Calculated properties

Calculations on HfNbCN in P3m1 with r2SCAN+SOC yield a density of states within about 0.4 eV of the Fermi level of 0.315 states/eV per atom. Calculations on the neutral point defect V_Ru (next to 6 Al, 6 Ru and 2 Ta) in triclinic Al4Ru5Ta in P-1 (30-atom cell) with GGA-PBEsol yield a density of states within about 0.4 eV of the Fermi level of 0.577 states/eV per atom. Calculations on the point defect Ge_C (next to 3 Ta and 3 Ti) in rhombohedral C7Ta3Ti2V2 in R-3m (4.76% Ge) with LDA yield a density of states within about 0.4 eV of the Fermi level of 0.376 states/eV per atom. Calculations on the neutral point defect Al_Pt in rhombohedral Al4CoPt2 in R-3m (28-atom cell) with OFR2 yield a density of states within about 0.4 eV of the Fermi level of 0.349 states/eV per atom. Calculations on monoclinic Ge3HfN3Sc8 in Cm (middle pair) with HSE06 yield a density of states within about 0.4 eV of the Fermi level of 0.440 states/eV per atom. Calculations on the point defect Hf_Nb in tetragonal CuNbRu in I4mm (1 in 9) with rev-vdW-DF2 yield a density of states within about 0.4 eV of the Fermi level of 0.632 states/eV per atom. Calculations on hexagonal Ba5Ga5Si in P-6m2 with HSE06 (remark: doubtful) yield a density of states within about 0.4 eV of the Fermi level of 0.265 states/eV per atom. Calculations on the neutral point defect Vac_Ni (12-fold site) in tetragonal InNi5V in P4/mmm (28-atom cell) with GGA-PBEsol yield a density of states within about 0.4 eV of the Fermi level of 0.711 states/eV per atom. Calculations on hexagonal Au3Sr7 in P6_3mc with HSEsol yield a density of states within about 0.4 eV of the Fermi level of 0.657 states/eV per atom. With r2SCAN+SOC, we obtain for a neutral Cu-on-La antisite in La2Ir3CuAl4 in C222 (30-atom cell) a density of states within about 0.4 eV of the Fermi level of 0.558 states/eV per atom. Calculations on orthorhombic AlIrO4 in Cmmm with LDA yield a density of states within about 0.4 eV of the Fermi level of 0.443 states/eV per atom. Calculations on tetragonal BiGe2Y2 in P4/mbm with HSE06 yield a density of states within about 0.4 eV of the Fermi level of 0.441 states/eV per atom. With optPBE-vdW, we obtain for tetragonal Hf3Si in I4/mmm a density of states within about 0.4 eV of the Fermi level of 0.864 states/eV per atom. Calculations on As substituting for Sn (8-fold site) in BaPtSn3 in I4mm (1 in 15) with GGA-PBEsol yield a density of states within about 0.4 eV of the Fermi level of 0.345 states/eV per atom. With MS-B86bl, we obtain for rhombohedral Al6PtSi4Tb2 in R-3m a density of states within about 0.4 eV of the Fermi level of 0.752 states/eV per atom, a spin polarisation near the Fermi level of -67.02 % and a largest spin moment on one atom of 5.687 μB. Calculations on Hf5Se4 in I4/m with LDA yield a density of states within about 0.4 eV of the Fermi level of 0.516 states/eV per atom.